DFT results

We ran HSE06 ΔSCF on r2SCAN+rVV10 geometries on a Ta atom (in H7N3Ta; bonded to 3 N, and to 2 N of the surface) of the adsorbed product of the step N-H* + N-Ta(NH2)4* → (N)2Ta(NH2)3* + NH3 (earlier: TaCl5 binds at N-H and loses Cl as HCl, then NH3 replaces the grafted group's Cl with NH2, releasing HCl (four times)) on AlN(10-10) slab with each top Al terminated by a single NH2 and each top N by a single H (at a coverage of 1.08/nm²) (remark: its lab check passed, but had no case like this; one NH2 had gained or lost an atom beforehand, which the equation doesn't show; its calibration, in a metal, may not carry over; the product may have lower forms; less sure for a transition metal in a compound) and found that its Ta 4f7/2 core-level binding energy (CLBE, from the surface's pre-adsorption vacuum level, aligned to one measured peak) is 28.27 eV.
When Cd migration by the vacancy mechanism in MoC (P-6m2) (on Mo's site, paired with a vacancy of Mo) is calculated with r2SCAN (remark: this method missed its lab check), the diffusion activation energy at constant vacancy concentration is 2.75 eV.
We ran DD-PBE0 on HSE06 geometries on Hf on Si's site next to Sn on Si's site in alpha-quartz SiO2 (P3221) (charge +1, spin 1/2, about C1 symmetry, nucleus: Si with 4 O at 1.61 to 1.62 Å, 4.74 Å from the atom with the most spin) (remark: the isotropic part lacks core polarization) and found that its isotropic part of the ²⁹Si hyperfine tensor is 0.63 MHz and its A_dip(²⁹Si) (A∥ = A_iso + 2A_dip) is -0.10 MHz.
We ran HSE06 ΔSCF on r2SCAN+rVV10 geometries on a Cl atom (bonded to B, and to 2 Hf of the surface; one of 2 alike) of intact adsorbed BCl3 on pristine monoclinic HfO2(001) (at a coverage of 0.95/nm²) (remark: not checked against measurements; the surface is metastable, as it has a lower form; at best metastable, as a reacted form is lower; a bond of the surface opens) and found that its Cl 2p3/2 binding energy shift relative to Cl bonded to B in gas-phase BCl3 is -1.66 eV.
When a Ga atom (bonded to 4 O; 3.74 Å from the defect) at interstitial H (charge -1; as a hydroxyl; nearest metals Ga at 2.4 Å, Zn at 2.5 Å, Zn at 2.5 Å, Ga at 2.6 Å and Ga at 2.7 Å) in a-GaZnO (Ga:Zn = 5:1) is calculated with r2SCAN (remark: not checked against measurements; a learned potential made the glass; metals trap two of the electrons; includes a lasting rearrangement of the glass; without the cell's charged background, about 0.2 eV higher per unit of positive charge; with the core hole its sign may differ), the initial-state contribution to the Ga 1s binding energy shift from the average over Ga atoms in the defect-free film is 0.19 eV and the initial-state contribution to the Ga 1s binding energy shift, referenced to the same atom with no defect present is -0.06 eV.
We ran r2SCAN on Si-site Cu (Cu_Si) in Rh1 Si1 (Pnma) (chemical potentials bounded by the elemental phases or spontaneous vacancy formation, competing compounds not considered) (remark: not checked against measurements) and found that its Cu impurity formation energy in the Rh-rich limit, referenced to bulk Cu is 0.81 eV and its Cu impurity formation energy in the Si-rich limit, referenced to bulk Cu is 2.50 eV.
When hydrogen interstitial (H_i) in amorphous In-Ge oxide with In:Ge = 5:1 (N = 155 atoms, sample 5) is calculated with HISS + transition-state theory with r2SCAN prefactors (remark: a learned potential made the glass; the activation energy is too high, to judge by measurements on In-Ga-Zn oxides), the common logarithm of the defect's diffusion coefficient in cm² s⁻¹, charge state +1, 100 °C is -19.1, the common logarithm of the defect's diffusion coefficient in cm² s⁻¹, charge state +1, 200 °C is -15.5, the common logarithm of the defect's diffusion coefficient in cm² s⁻¹, charge state +1, 300 °C is -13.2 and the common logarithm of the defect's diffusion coefficient in cm² s⁻¹, charge state +1, 400 °C is -11.5.
When the tetragonal (P42/nmc) phase of Hf0.5Zr0.5O2 with cation-site Ta on 12.5% of cation sites and anion-site N on 6.25% of anion sites (relaxed lattice parameters and positions (zero stress), one Hf14Zr14Ta4O60N4 SQS, no configurational averaging) is calculated with r2SCAN (remark: the same calculation in r2SCAN+rVV10 missed its lab check), the energy relative to the polar o-phase (Pca2_1) is 52.6 meV per formula unit.
We ran PW6B95-D3(BJ)//ωB97X-D3(BJ) on an intermediate of the gas-phase reaction Ru(C2H5)Cp(CO)2 + Si(OH)3(Si(OH)3) → Ru(Si(OH)3)(C2H5)(CO)2 + Si(OH)3(cyclo[CHCHCHCHCH]) (singlet, whose only reacting bonds are the old Ru-C and the new Ru-Si; second reactant: a molecular model of an oxygen vacancy, which is an Si-Si bond; surface modeled: silica) (remark: not checked against measurements) and found that its enthalpy relative to the separated reactants at 298 K is 108.2 kJ/mol.
When the reaction O-Ti(OMe)3* + H2O → O-Ti(OH)(OMe)2* + MeOH (co-reactant's ligand exchange; following O-H* + Ti(OMe)4 → O-Ti(OMe)3* + MeOH; the grafted Ti is bonded to one O and one OH of the surface) on hydroxylated anatase TiO2(001) surface with a terminal OH density of 4.7 nm⁻² (surface cell area 1.28 nm²) is calculated with ωB97M-V//r2SCAN+rVV10 (remark: r2SCAN+rVV10 missed its lab check on barriers; a higher saddle may lie on the way; the barrier may be largely the molecule's release from another site; the saddle covers only a later part of the step), the activation barrier from the adsorbed state is 0.92 eV, the energy of the transition state above the separated reactants is 0.15 eV and the overall activation energy, largest rise from any state to a later one, with desorption included is 1.39 eV.
We ran harmonic transition-state theory on rev-vdW-DF2 on the reaction Ru(chd)(CO)3* → Ru(chd)(CO)2* + CO* on Al-terminated RuAl(100) precovered with 1.9 CH3CH(CH2)CH3 per nm² (1.61 nm² cell, chd: 1,3-cyclohexadiene) (remark: this method missed its lab check on clean surfaces' barriers; any barrier to entering the layer is left out; DFT didn't follow the whole path; may be too fast, as any rise to the separated fragments isn't counted) and found that its log10 of the reactive uptake coefficient at 300 °C, excluding site blocking by the layer is 0.0.
We ran r2SCAN-D4/SMD//B3LYP-D4 on the aqueous cleavage of the Si-O bond of Si(CH3)(OH)2-OSiH3 (a cluster model of a low-k organosilicate) by water (helped by F⁻) (associative pathway, 3 additional explicit waters, etchant concentration 1 mol/L) (remark: this method missed its lab check; no saddle was found, so a constrained structure stands in for it; in ωB97M-V/SMD it lies below a neighboring minimum, so is no barrier from that side) and found that its Gibbs free energy of the first transition state (Si-O bond formation and H transfer) relative to the separated reactants at 25 °C is 73.9 kJ/mol.